{"formula": "amorphous SiO2 of ordinary density, built by bond switching", "case": "reaction Si-O + HBr → Si-Br + H-O of one molecule with one Si-O bond, at one 1.62 Å bond picked for a low transition state, with the attacked Si bonded to 4 O, and the leaving O to 2 Si at an angle of 122° to the bond", "xc": "r2SCAN on r2SCAN+rVV10 geometries", "remark": "barely checked against measurements; the glass is a bond-switching model; probably about 0.2 eV too low, to judge by coupled cluster on molecules; the attacked bond doesn't fully break", "reaction barrier measured from the free molecule and the empty glass [eV]": 0.94, "reaction barrier measured from the molecule's most stable state beside the bond [eV]": 0.44}
{"formula": "non-crystalline MgSiO₃", "case": "reaction Si-O + HBr → Si-Br + H-O of one molecule with one Si-O bond, one scissile bond (1.64 Å, chosen for a low TS), attacked Si center bound to 4 O, leaving-group O to 2 Si and 1 Mg at 124° and 130° to the scissile bond", "xc": "r2SCAN+rVV10", "remark": "barely checked against measurements; a learned potential made the glass; other bonds change too; probably about 0.2 eV too low, to judge by coupled cluster on molecules; the search is unsure in glasses with a metal", "reaction barrier measured from the free molecule and the empty glass [eV]": 1.89}
{"formula": "organosilicate glass (SiCOH) with one methyl group to each Si (modelled as Si22C22O33H66)", "case": "reaction Si-CH3 + CH3OH → Si-OCH3 + CH4 of one molecule with one Si-CH3 bond, at one 1.86 Å bond picked as typical, with the attacked Si bonded to 2 O and 2 C, and the leaving C to 3 H and 1 Si at angles of 110°, 111° and 112° to the bond", "xc": "r2SCAN on r2SCAN+rVV10 geometries", "remark": "barely checked against measurements; the glass is a bond-switching model; probably about 0.2 eV too low, to judge by coupled cluster on molecules", "reaction barrier measured from the free molecule and the empty glass [eV]": 2.24, "reaction barrier measured from the molecule's most stable state beside the bond [eV]": 2.21}
{"formula": "non-crystalline WO₃", "case": "reaction W-O + HF → W-F + H-O of one molecule with one W-O bond, at one 1.71 Å bond picked for a low transition state, with the attacked W bonded to 5 O, and the leaving O to 1 W", "xc": "r2SCAN on r2SCAN+rVV10 geometries", "remark": "barely checked against measurements; a learned potential made the glass; its cells are open ones, with large voids; probably about 0.2 eV too low, to judge by coupled cluster on molecules; the search is unsure in glasses with a metal; the attacked bond doesn't fully break; a higher saddle may lie on the way", "reaction barrier measured from the free molecule and the empty glass [eV]": -0.39, "reaction barrier measured from the molecule's most stable state beside the bond [eV]": 0.06}